Calculated properties

Task: estimate the hybrid DFT (HSE06) result for polar orthorhombic ZrO2 (space group Pca2_1) with 3.12% of the cations replaced by Ba and 3.12% by W (stress-free, one quasi-random Zr30BaWO64 cell, single domain, axis 1 the long one and 3 along the polarization as counted from fluorite) (remark: not checked against measurements).
Answer: piezoelectric stress coefficient e33 -1.93 C/m², piezoelectric stress coefficient e31 -3.29 C/m², piezoelectric stress coefficient e32 -1.80 C/m², piezoelectric stress coefficient e15 -0.50 C/m² and piezoelectric stress coefficient e24 0.63 C/m²

Q: What does ωB97M-V/SMD//B3LYP-D4 give for the second intermediate in the aqueous oxidation of the Si-C bond of SiF3-CH2SiH3 (a cluster model of SiC or SiCO) by H2O2 with F⁻ (3 further explicit waters, etchant at 1 mol/L, its parts already together, multistep oxidation; at this point: adduct)?
A: The Wiberg bond index (WBI) for the Si-C bond to the departing group is 0.67, the intrinsic atomic orbital partial charge on the central silicon atom is 1.86 e, the IAO charge on the leaving C is -1.10 e and the bond order (Wiberg) of the new Si–O linkage is 0.48.

Q: What does DFT (r2SCAN) give for CSi (space group F-43m, #216) (in compression along [110], other stresses relaxed) (remark: past the first instability in r2SCAN)?
A: The lateral strain ε_lat normal to the plane containing the load axis and [001] at 24% longitudinal compressive strain is 5.6 %.

Task: estimate the DFT (r2SCAN) result for a Ga atom (bonded to 5 O; 3.64 Å from the defect) at an O vacancy (charge +2; the missing O was bonded to 1 In and 2 Ga; nearest metals Ga at 2.4 Å, In at 2.5 Å, Ga at 2.5 Å, In at 3.1 Å and Ga at 3.6 Å) in amorphous indium gallium oxide with an atomic In:Ga ratio of 1:2 (remark: not checked against measurements; a learned potential made the glass; includes a lasting rearrangement of the glass; without the cell's charged background, about 0.2 eV higher per unit of positive charge; with the core hole its sign may differ).
Answer: initial-state ΔBE(Ga 1s) vs. the Ga mean in the defect-free film 0.16 eV and initial-state gallium 1s core-electron binding energy minus that of the same atom without the defect -0.07 eV

Task: estimate the r2SCAN ΔSCF on HSE06 geometries result for an Al atom (bonded to 4 O at 1.68 to 1.77 Å; 3.4 Å from the defect's centre; 1.5 Å into the amorphous Al2O3 from the interface) at In on Al's site (charge 0; 0.9 Å into the amorphous Al2O3 from the interface) in a stack of amorphous Al2O3 on amorphous InGaZn4O7 (remark: atoms' shifts narrowly missed their lab check; one small model of the interface; the frozen core made Al's shifts 12% off in test molecules).
Answer: defect-induced shift in the Al 2p binding energy of the same atom -0.27 eV

Q: What does r2SCAN ΔSCF give for As_N-Be_Ga in wurtzite GaN (charge -1, atom: Be with 3 N at 1.78 Å and 1 As at 2.12 Å, part of the defect) (remark: such values missed their lab check, which had only other elements; functionals differ on Be's initial-state shifts)?
A: The initial-state contribution to the Be 1s core-level shift relative to substitutional Be on the Ga site in charge state -1 is -0.24 eV and the final-state screening term in ΔEB(Be 1s) relative to Be_Ga(q = -1) is -0.29 eV.

Task: estimate the r2SCAN+rVV10 result for a top Sc atom (originally bonded to 5 F) carrying 3 OH (the surface has 3 F fewer) on fivefold-coordinated site on ScF3(100) (1.62 nm² cell) (remark: includes a rearrangement of the surface).
Answer: Sc Bader charge 2.23 e, total Bader charge on the ligands -2.01 e, outward displacement of the Sc atom 0.01 Å, shortest Sc–surface bond length 2.03 Å and Nb(Sc–surface), remaining 3

Task: estimate the HSE06 ΔSCF on r2SCAN geometries result for an O atom (of a hydroxyl; neighbours Ga at 1.88 Å (which has 4 O), Ga at 1.88 Å (5 O); H at 1.015 Å; 1.01 Å from the defect) at interstitial H (charge -1; as a hydroxyl; nearest metals Ga at 2.4 Å, Ga at 2.4 Å, Ga at 2.5 Å, Ga at 3.0 Å and Ga at 3.2 Å) in amorphous Ga2O3 (remark: a learned potential made the glass; metals trap two of the electrons; without the cell's charged background, about 0.2 eV higher per unit of positive charge).
Answer: ΔBE(O 1s) relative to the O mean in the defect-free film 1.50 eV

Q: What does r2SCAN+rVV10 give for the band of the Si-O stretch of OH bonded to Si (mixed with the motion of the slab's own bonds; bend of OH bonded to Si; the higher in wavenumber of 2 such; one mode per cell) at the reacting site after the step O-HfI3* + H → O-HfI2* + HI (earlier: HfI4 binds at O-H and loses I as HI) on (101)-oriented alpha-cristobalite SiO2 with 4.9 Q3 Si-OH surface sites per nm² (1.6 nm² cell) (remark: not checked against measurements; the product may have lower forms)?
A: The surface-normal component of the infrared intensity per cell is 16 km/mol.

Task: estimate the B3LYP-D4/C-PCM result for the intermediate in the aqueous cleavage of the Si-O bond of Si(CH3)2(OH)-OH (a cluster model of a low-k organosilicate) by OH⁻ (3 further explicit waters, etchant at 1 mol/L, associative path; at this point: adduct).
Answer: Si–O(leaving group) distance 1.861 Å

Task: estimate the r2SCAN+rVV10 result for La/W co-substituted anatase TiO2 with 2 La and 1 W on the Ti sublattice per 8 f.u. (lowest arrangement found, stress-free, space group P1, the ideal anatase cell's axes a ≤ b) (remark: not checked against measurements; the anatase cell is probably only metastable; the anatase cell is partly reconstructed; another form of the cell is lower in this method; includes local shifts around the defects).
Answer: average a-axis polar displacement of titanium atoms 0.002 Å, b component of the average Ti polar displacement 0.005 Å, average Ti polar off-centering along c 0.002 Å and ionic polarization calculated from formal charges 3.1 μC/cm²

Q: What does DD-r2SCAN give for F_O-H_i in ordered Hf0.5Zr0.5O2 (space group Pc, #7) (on the O site with 1 Hf + 2 Zr neighbours at a mean 2.11 Å, net spin 0 μB at charge +2 and 1 μB at charge +1) (remark: one charge is never the lowest (negative U); the pair isn't bound at some charges)?
A: The (2+/+) thermodynamic transition level above the valence band edge is 5.54 eV and the (2+/+) thermodynamic transition level below the conduction band edge is 0.80 eV.

Task: estimate the r2SCAN on HSE06 geometries result for C on B's site next to Si on B's site in h-BN (space group P63/mmc) (at the measured lattice, charge +1, spin 1/2, about C1 symmetry, nucleus: N with 1 C at 1.34 Å, 1 B at 1.48 Å and 1 Si at 1.74 Å, 1.74 Å from the atom with the most spin).
Answer: ¹⁴N quadrupole coupling constant e²qQ/h 2.32 MHz and net spin within the atom's Voronoi cell 0.042 electrons

Task: estimate the DD-PBE0 on HSE06 geometries result for C_O-C_O in α-Al2O3 (space group R-3c, #167) (charge 0, spin 1, about C1 symmetry).
Answer: total aluminum spin population 0.44 electrons, total carbon spin population 1.31 electrons and total oxygen spin population 0.25 electrons

Q: What does binary-encounter-Bethe (BEB) theory on G0W0 levels//ωB97X-D3(BJ) give for gaseous F2 (name: fluorine) (remark: not checked against measurements)?
A: The Maxwellian EII rate coefficient at kT_e = 2 eV is 3.4e-18 m³/s, the Maxwellian EII rate coefficient at kT_e = 3 eV is 7.1e-17 m³/s, the Maxwellian EII rate coefficient at kT_e = 5 eV is 9.7e-16 m³/s and the Maxwellian EII rate coefficient at kT_e = 10 eV is 9e-15 m³/s.

Task: estimate the r2SCAN on HSE06 geometries result for F_i-O_i in zinc-blende Si0.5Ge0.5 (an ordered alloy, charge 0, spin 1/2, about Cs symmetry, nucleus: Ge with 3 Si at 2.38 to 2.40 Å and 1 O at 2.61 Å, with the most spin) (remark: this charge is never the stable one; sensitive to the k-mesh).
Answer: net spin within the atom's Voronoi cell 0.327 electrons

Q: What does DFT (r2SCAN) give for an O atom (bonded to 3 In; 3.08 Å from the defect) at an O vacancy with one H 3.3 Å away (charge -1; as H on metal; the missing O was bonded to 3 In; the metals nearest to the vacant site are In at 1.4 Å, In at 1.9 Å, In at 2.3 Å, In at 3.1 Å and In at 3.8 Å) in amorphous In2O3 (a-In2O3) (remark: not checked against measurements; a learned potential made the glass; metals trap two of the electrons, and in HSE06 such forms are almost never as stable as charge +1; without the cell's charged background, about 0.2 eV higher per unit of positive charge; with the core hole its sign may differ)?
A: The initial-state ΔBE(O 1s) vs. the O mean in the defect-free film is -0.64 eV and the initial-state oxygen 1s core-electron binding energy minus that of the same atom without the defect is -0.03 eV.

Task: estimate the B3LYP-D4/C-PCM result for the third transition state of the wet etch of Si by aqueous OH⁻, for cleavage of the Si-Si bond of the cluster SiF3-SiH(SiH3)2 (3 further explicit waters, etchant at 1 mol/L, associative path; at this point: H transfer).
Answer: silicon–silicon separation along the bond to the leaving group 4.478 Å and unsigned wavenumber of the imaginary mode 437 cm-1

Task: estimate the DFT (r2SCAN) result for Al_N in w-AlN (net spin 1 μB at charge -1 and 0 μB at charge -2) (remark: such energies were too low in their lab check).
Answer: Eem for electron capture at q = -1 (vertical, if radiative) 0.09 eV, vertical absorption energy for exciting an electron from the defect at charge -2 to the conduction band 1.40 eV, Eem^vert (h⁺ capture, initial q = -2) 3.51 eV and vertical optical ionization energy, hole to the valence band, initial charge state -1 4.82 eV

Task: estimate the HSE06-D3(BJ)//r2SCAN+rVV10 result for the reaction GeH3SiH3(g) + H* → GeH3* + SiH4(g) (exchange with a surface group; the molecule's Ge atom gives one of its own H atoms to the leaving group, and takes the surface's) at a surface Si atom on H-covered Si(110) (1.25 nm² cell) (remark: not checked against measurements; the saddle covers only part of the step).
Answer: E(TS) − E(adsorbed reactants) 1.50 eV, saddle-point energy relative to the reactant asymptote 1.17 eV, E(TS) − E(adsorbed products) 1.71 eV and overall Ea (max. rise from any state to a later state, incl. desorption) 1.50 eV

Q: What does r2SCAN+rVV10 on rescaled r2SCAN geometries give for bromine hopping between interstitial positions in SiTi (space group Pnma, #62) (at rest Br takes a site of Si and pushes that atom out) (remark: not checked against measurements; the lowest interstitial has a host atom off its site, which may take a high barrier to reach; in the undisturbed crystal it would dissolve less, bind to vacancies more strongly and perhaps move faster; the small cell strains the interstitial, raising its energy; the small cell strains the saddle, raising its energy; reaching this path from the most stable site may cost more)?
A: The classical energy barrier to three-dimensional migration (no ZPE) is 1.80 eV and the 3D diffusion barrier with r2SCAN zero-point correction is 1.79 eV.

Q: What does RPBE//r2SCAN+rVV10 give for the ligand transfer F* + AlCl(CH3)2 → Cl* + AlF(CH3)2, which hands Cl to a top Ga atom (originally bonded to 5 F) on GaF3(01-12) at its fivefold site (2.01 nm² cell) (remark: not checked against measurements; the ligand ends on another atom)?
A: The ΔE (most strongly bound state found → separated products) is 1.36 eV.

Task: estimate the BEEF-vdW on rev-vdW-DF2 geometries result for an ordered monolayer of the alkyne C12H5F17 (R-C≡CH → RCC* + ½ H2, R = 1H,1H,2H,2H-perfluorodecyl) on bare Ag(111) (remark: not checked against measurements; a small difference, which magnifies errors).
Answer: incremental reaction energy per added molecule (2.32 → 2.78 nm⁻², negative if exothermic) -0.8 eV and incremental reaction energy per added molecule (2.78 → 3.47 nm⁻², negative if exothermic) -0.8 eV

Task: estimate the PBEsol ΔSCF on r2SCAN+rVV10 geometries result for a surface Ge atom (bonded to 3 Ge, and to Al of the adsorbate; 0.1 Å above the adsorbate-free surface's top heavy atom) beside the adsorbed product of the step Ge-H* + AlMe2(OiPr) → Ge-AlMe(OiPr)* + CH4 on Ge(100)-(2×1) with the dangling bond of every dimer atom saturated by one H (coverage 0.78 per nm²) (remark: its lab check passed, but had no case like this; a 3p hole stands in for the 3d one; the product may have lower forms).
Answer: EB(Ge 3d5/2) (adsorbate-free surface E_vac = 0, calibrated to one experimental line) 33.51 eV and Ge 3d5/2 binding energy shift relative to the substrate peak -0.20 eV

Q: What does DFT (r2SCAN) give for an additional rhenium atom in the amorphous Cu50Zr50 matrix (relaxed from the largest voids, mean over sites) (remark: this method missed its lab check; a learned potential made the glass; single hops understate the barrier to diffusion)?
A: The activation energy of the lowest-barrier elementary jump is 0.82 eV.

Q: What does optB86b-vdW on r2SCAN geometries give for Hf solute in RuTi (space group Pm-3m, #221) (rich limits set by the pure elements or spontaneous vacancies, ignoring other compounds) (remark: the same calculation in r2SCAN missed its lab check)?
A: The equilibrium Ea for Ti-vacancy-assisted diffusion from the ground-state site, Ru-rich is 4.51 eV and the Q (V_Ti mechanism, equilibrium, Ti-rich, from the most stable site) is 6.04 eV.

Q: What does r2SCAN+rVV10 give for a shorted FeCAP made of (001)-oriented Pca21 Hf0.5Zr0.5O2 and (111)-oriented, tantalum-terminated TaN electrodes (8 cation planes thick, ordered alloy, rock-salt TaN strained to fit the film, abrupt single-domain model, polarization counted from cubic fluorite, with 1/2 O added and 1/2 H added for each outermost cation at its top interface, polarized toward the top interface, planes counted from the interface that the polarization points away from) (remark: not checked against measurements; an electrode reconstructed)?
A: The Fermi-level density of states of cation layer 1 is 0.34 per eV per cation, the Fermi-level density of states of cation layer 2 is 0.016 per eV per cation, the Fermi-level density of states of cation layer 3 is 0.0016 per eV per cation, the Fermi-level density of states of cation layer 4 is 0.00015 per eV per cation, the Fermi-level density of states of cation layer 5 is 4.7e-05 per eV per cation and the Fermi-level density of states of cation layer 6 is 0.00036 per eV per cation.

Task: estimate the hybrid DFT (HSE06) result for a vacant As site near the interface of Al2O3 with As-terminated GaAs(001) (3.6 Å into the GaAs from interface 1, the upper As-terminated (001) face of GaAs against Al2O3, at a site bonded to 4 Ga) (remark: one site in one model; the defect moves or rebonds away from this site).
Answer: total spin magnetic moment (q = -3) 0.00 Bohr magnetons and shortest Ga-Ga distance across the vacancy in charge state -3 2.46 Å

Task: estimate the TASK result for an N vacancy near the interface of Si3N4 on the polar faces of Al0.25Ga0.75N (5.5 Å into the amorphous Si3N4 from interface 1, the metal face, (0001), of Al0.25Ga0.75N against Si3N4, at a site bonded to 3 Si) (remark: one site in one model; a metastable level in HSE06; the defect moves or rebonds away from this site; the same calculation in HSE06 missed its lab check).
Answer: Fermi level position above the Al0.25Ga0.75N VBM where the stable charge state changes between +1 and 0 2.85 eV and Fermi level position above the Al0.25Ga0.75N VBM where the stable charge state changes between 0 and -1 1.60 eV

Task: estimate the rev-vdW-DF2 result for an interstitial Cl atom beneath the PtSi(011) surface with Si termination (axes b < a < c, 1.3 Cl atoms/nm², most stable site 2.37 to 4.73 Å deep) (remark: this method missed its lab check on pure metals; metastable, as a structure with a displaced host atom lies lower).
Answer: ΔE_abs = E(host + Cl) + ½ E(H2, gas) − E(host) − E(HCl, gas) 5.02 eV and E_rel with respect to Cl_ads 6.57 eV

Q: What does PBEsol with a finer k-mesh on r2SCAN+rVV10 geometries give for a shorted capacitor of polar (Pca21) Hf0.5Zr0.5O2 (001) between RuAl(110) electrodes (8 cation planes thick, ordered alloy, CsCl-type RuAl strained to fit the film, abrupt single-domain model, polarization counted from cubic fluorite, with 1/2 O added and 1/2 H added for each outermost cation at its top interface) (remark: not checked against measurements)?
A: The ΔE (Pup state minus P_down state) is -0.19 J/m².

Q: What does PBEsol ΔSCF on r2SCAN+rVV10 geometries give for a Si atom (bonded to 2 Cl and Si, and to 2 O of the surface) of intact adsorbed Si2Cl6 on hydroxylated m-ZrO2(-111) at a bridging OH coverage of 4.5 nm⁻² (coverage 0.75 per nm²) (remark: not checked against measurements; partly dissociated, with a bond stretched by over 18%; a bond of the surface opens)?
A: The Si 2p3/2 binding energy shift relative to Si bonded to 3 Cl and Si in gas-phase Si2Cl6 is -2.25 eV.